First-principles data

Calculations on Al2Ni2PtCo(1 1 0) (P4mm) (4.0 Å film) with DFT-PBEsol yield a density of states within about 0.2 eV of the Fermi energy of 0.881 states/eV per atom, a spin polarization near the Fermi level of -23.01 % and a largest single-site spin moment (m_max) of 1.231 μ_B.
Calculations on Zn2AuLaSi (Imm2) with DFT (LDA) yield a density of states within about 0.2 eV of the Fermi energy of 0.363 states/eV per atom.
With DFT-HSE06, we obtain for Mg4ScRh5 (P4/mmm) (remark: doubtful) a density of states within about 0.2 eV of the Fermi energy of 0.357 states/eV per atom.
Calculations on Zr2BN(0 0 1) (Cmcm) (12.7 Å film) with DFT-HSE06 yield a density of states within about 0.2 eV of the Fermi energy of 0.267 states/eV per atom.
With DFT-r2SCAN, we obtain for the (110) surface of Ru4FeAl5 (P4/mmm) (6.3 Å film) a density of states within about 0.2 eV of the Fermi energy of 0.680 states/eV per atom, a spin polarization near the Fermi level of -21.95 % and a largest single-site spin moment (m_max) of 2.926 μ_B.
Calculations on Ru4VHf5(1 0 1) (P4/mmm) (12.6 Å film) with DFT-PBEsol (remark: not the ground state; doubtful) yield a density of states within about 0.2 eV of the Fermi energy of 0.638 states/eV per atom.
Calculations on SnIrCa(1 0 0) (P4/nmm) (8.8 Å film) with DFT-r2SCAN yield a density of states within about 0.2 eV of the Fermi energy of 0.403 states/eV per atom.
Calculations on AlW(0 0 1) (Fd-3m) (10.9 Å film) with DFT (LDA) (remark: doubtful) yield a density of states within about 0.2 eV of the Fermi energy of 0.567 states/eV per atom.
Calculations on V2Se (P4/nmm) with TM yield a density of states within about 0.2 eV of the Fermi energy of 0.838 states/eV per atom.
Calculations on InPdMg3(1 0 0) (C2/m) (10.2 Å film) with DFT-r2SCAN (remark: doubtful) yield a density of states within about 0.2 eV of the Fermi energy of 0.351 states/eV per atom.
Calculations on SnTi5(1 0 0) (Cmmm) (4.0 Å film) with DFT-r2SCAN yield a density of states within about 0.2 eV of the Fermi energy of 1.240 states/eV per atom.
With vdW-DF-C09, we obtain for IrV2C(11-20) (P6_3/mmc) (4.2 Å film) a density of states within about 0.2 eV of the Fermi energy of 0.947 states/eV per atom.